According to DFT (PBEsol), Hf2ZrTiO8 in I-4 has a mean clamped-ion dielectric constant of 5.575, a directionally averaged long-wavelength refractive index of 2.361 and a refractive index difference n_e − n_o of -0.140.

At the DFT (PBE) level, K₂B₂ZrO₆ in #166 shows a mean clamped-ion dielectric constant of 3.173, a directionally averaged long-wavelength refractive index of 1.781 and a refractive index difference n_e − n_o of -0.205.

According to r2SCAN+D3(BJ)-ATM, TiGeO₄ in #65 has a mean clamped-ion dielectric constant of 5.380 and a directionally averaged long-wavelength refractive index of 2.319.

According to DFT (PBE), Zr₄Co₄Bi₃Sb (zirconium cobalt bismuth antimonide) in #215 (remark: doubtful) has a mean clamped-ion dielectric constant of 20.25 and a directionally averaged long-wavelength refractive index of 4.500.

According to DFT (PBE), ScInAl₄N₆ (scandium indium aluminum nitride) in #8 has a mean clamped-ion dielectric constant of 5.468.

According to DFT (PBE), AlB₃As₄ in #215 (remark: doubtful) has a mean clamped-ion dielectric constant of 11.02 and a directionally averaged long-wavelength refractive index of 3.319.

According to DFT (PBEsol), Y2Hf2O7 in C2/m has a mean clamped-ion dielectric constant of 3.674 and a directionally averaged long-wavelength refractive index of 1.917.

According to DFT (PBEsol), ilmenite NbLiO₃ has a mean clamped-ion dielectric constant of 4.505. In the lab, NbLiO3 (R3c) shows an electronic permittivity of 4.5 (single crystal, at 1060 nm, square of refractive index at 1.06 um).